Simulation summary

Buckingham (force field) gives anatase (titanium dioxide) (under biaxial strain of +0.5% in the (110) plane) an E_strain of 0.354 meV atom⁻¹ and a half-trace of the in-plane stress tensor (compression negative) of 1.002 GPa.
LDA gives ZrPtS2Se2 [C2/m] (-1% biaxial strain in the (100) plane) an E_strain of 1.556 meV atom⁻¹ and a half-trace of the in-plane stress tensor (compression negative) of -1.207 GPa.
PET-OMAD-S (machine-learned potential) predicts that cubic ordered Mg0.5Zn0.5Al2O4 [No. 216] (under biaxial strain of +3.6% in the (001) plane) has an E_strain of 17.88 meV atom⁻¹ and a half-trace of the in-plane stress tensor (compression negative) of 8.006 GPa.
Stillinger-Weber (force field) gives a sheet of MoSSe (+0.5% biaxial strain in its plane) an E_strain of 0.590 meV atom⁻¹ and an average in-plane stress (tensile positive) of 0.623 N/m.
MACE-MPA-0 (machine-learned potential) predicts that ZrTi3Si3Ge [Pm] (-1.2% biaxial strain in the (001) plane) has an E_strain of 3.438 meV atom⁻¹ and a half-trace of the in-plane stress tensor (compression negative) of -2.895 GPa.
PBEsol predicts that chalcopyrite silver gallium selenide [No. 122] (+4.5% biaxial strain in (001), no Poisson relaxation) (remark: doubtful) has an E_strain of 35.97 meV atom⁻¹.
PET-OMat-S (machine-learned potential) predicts that rhombohedral AlAs2In6P5 [No. 160] (under biaxial strain of -1.5% in the (0001) plane) has an E_strain of 4.754 meV atom⁻¹ and a half-trace of the in-plane stress tensor (compression negative) of -1.946 GPa.
r2SCAN predicts that rhombohedral ordered Sn0.5Ge0.5Se [No. 166] (ε_[11-20] = +2.4%, uniaxial) has an E_strain of 3.294 meV atom⁻¹ and a σ (uniaxial, tension positive) of 1.784 GPa.
PET-OMat-S (machine-learned potential) gives a free-standing 2D crystal of CIY (uniaxially strained by +0.75% along a shortest lattice vector) an E_strain of 0.352 meV atom⁻¹ and a σ_2D (uniaxial, tensile positive) of 0.660 N/m.
PBEsol gives RbLaAu4O8 [I-4] (-1.2% biaxial strain in the (001) plane) an E_strain of 2.132 meV atom⁻¹ and a half-trace of the in-plane stress tensor (compression negative) of -1.732 GPa.
PBEsol+D3(BJ) predicts that monoclinic ordered In0.75Ga0.25N [No. 6] (under biaxial strain of +2% in the (001) plane) has an E_strain of 7.888 meV atom⁻¹ and a half-trace of the in-plane stress tensor (compression negative) of 4.322 GPa.
Stillinger-Weber (force field) predicts that monoclinic ordered ZnTe0.75S0.25 [No. 8] (ε = +3% along [010], all other strain components zero) has an E_strain of 7.722 meV atom⁻¹ and a σ (uniaxial, tension positive) of 2.987 GPa.
PBEsol gives triclinic Al2GaInOS5 [No. 1] (under biaxial strain of +3% in the (001) plane) an E_strain of 14.29 meV atom⁻¹ and a half-trace of the in-plane stress tensor (compression negative) of 3.909 GPa.
PBEsol predicts that monoclinic CuGaO8W2 [No. 3] (under biaxial strain of +3% in the (001) plane) has an E_strain of 13.92 meV atom⁻¹ and a half-trace of the in-plane stress tensor (compression negative) of 6.460 GPa.
PBEsol gives Ge5SiN8 [R-3m] (+2% biaxial strain in the (0001) plane) an E_strain of 13.97 meV atom⁻¹ and a half-trace of the in-plane stress tensor (compression negative) of 11.39 GPa.
r2SCAN predicts that rhombohedral C5Nb2Ta2W [No. 166] (under biaxial strain of +1% in the (0001) plane) has an E_strain of 3.922 meV atom⁻¹ and a half-trace of the in-plane stress tensor (compression negative) of 5.951 GPa.
MACE-MPA-0+D3(BJ) (machine-learned potential) gives rhombohedral AlB5N6 [No. 155] (ε = +1.6% along [11-20], all other strain components zero) an E_strain of 4.701 meV atom⁻¹ and a σ (uniaxial, tension positive) of 9.947 GPa.
PBE+D3(BJ) predicts that In [I4/mmm] (+1.2% biaxial strain in the (001) plane) (remark: doubtful) has an E_strain of 1.018 meV atom⁻¹.
PET-MAD-S 1.6 (machine-learned potential) predicts that orthorhombic ordered Hf0.25Zr0.75O2 [No. 25] (under biaxial strain of +1% in the (001) plane) has an E_strain of 4.003 meV atom⁻¹ and a half-trace of the in-plane stress tensor (compression negative) of 5.587 GPa.
AM05 predicts that D019 GaTi3 [No. 194] (ε_[11-20] = -1.5%, uniaxial) has an E_strain of 1.401 meV atom⁻¹ and a σ (uniaxial, tension positive) of -2.075 GPa.
CHGNet 0.3.0+D3(BJ) (machine-learned potential) predicts that BaSrHf2O6 [P4/mmm] (-0.8% uniaxial strain along [100]) has an E_strain of 0.835 meV atom⁻¹ and a σ (uniaxial, tension positive) of -2.300 GPa.
SevenNet-0 (machine-learned potential) predicts that rhombohedral As6Ga2In5P [No. 160] (+1.5% biaxial strain in (0001), no Poisson relaxation) has an E_strain of 4.219 meV atom⁻¹ and a half-trace of the in-plane stress tensor (compression negative) of 1.556 GPa.
PBEsol predicts that trigonal AlGaInSb3 [No. 156] (ε_[11-20] = +3.6%, uniaxial) has an E_strain of 7.258 meV atom⁻¹ and a σ (uniaxial, tension positive) of 2.182 GPa.
vdW-DF-cx gives monoclinic ordered MgS0.25Se0.75 [No. 6] (ε_[001] = -1.2%, uniaxial) an E_strain of 0.491 meV atom⁻¹ and a σ (uniaxial, tension positive) of -0.495 GPa.